Simulation summary

With EAM (force field), we obtain for FeMo2 (P-3m1) (P-3m1 chemical order, 42% hetero-pairs) an E_rel (reference: P-3m1 ordering, 50% unlike pairs) of 13.31 meV atom⁻¹. Calculations on defect chalcopyrite zinc indium selenide (+2% equibiaxial strain in (001), other strain components zero) with PET-OMAD-S (machine-learned potential) (remark: without LO-TO splitting) yield an ω_max(Γ) of 203 cm^-1. Calculations on YSc2InN4 (I-4m2) ((001)-plane biaxial strain: +2%) with PBE yield an out-of-plane strain ε⊥ for the (001) orientation of -1.336 %. Calculations on NbSiC2 (P3m1) with PBE yield a mass density of 4.853 g cm⁻³, a mean NN distance of 1.969 Å, an a-axis lattice constant of 3.234 Å, a length of lattice vector c of 16.43 Å and a mean Nb-site bond distance (CN = 4) of 2.074 Å. With PBEsol, we obtain for HfTiV2Si4 (Pmmm) a ΔEf of -0.43 eV per atom. With PBE, we obtain for a 2D slab of ZrSnS2Se2 (remark: doubtful: the gap is so narrow that the bands may be crossed or inverted) a theoretical bandgap of 0.03 eV. Calculations on SrCaHf2O6 (P4/mmm) (lattice fixed to that of SrCaTi2O6) with PBEsol yield a mean NN distance of 2.094 Å and a mean Hf-site bond distance (CN = 6) of 1.935 Å. Calculations on HfNbC2 (R-3m) (lattice fixed to that of HfWC2) with PBEsol yield a density of states N(E) averaged over approximately EF ± 0.2 eV of 0.299 states/eV per atom and an average Fermi velocity of 6.597 10⁵ m/s. Calculations on cadmium sulphite (CdSO3) (P21/m) with SevenNet-0 (machine-learned potential) (remark: doubtful: it relaxed to a cell whose proportions differ from the given one's by over 8%; without LO-TO splitting) yield an ω_max(Γ) of 951 cm^-1. With PBE, we obtain for a sheet of ScVTe10 (-1.6% biaxial strain in its plane) a density of states N(E) averaged over approximately EF ± 0.2 eV of 0.392 states/eV per atom, a near-EF spin polarization of 34.58 %, a maximum atom-resolved spin moment of 1.120 μ_B, an elastic strain energy of 4.757 meV atom⁻¹ and a mean normal membrane stress (tension positive) of -1.073 N/m. With PBE, we obtain for NaZnHCl2 (Pmmm) (under 15 GPa) a hole eff. mass (directional harmonic avg.) of 0.951 m_0. With PBE, we obtain for Ni4GeSi (Pmmn) (+0.8% [010] uniaxial strain) a density of states N(E) averaged over approximately EF ± 0.4 eV of 0.546 states/eV per atom, an elastic strain energy of 0.593 meV atom⁻¹ and a uniaxial normal stress (compression negative) of 1.930 GPa.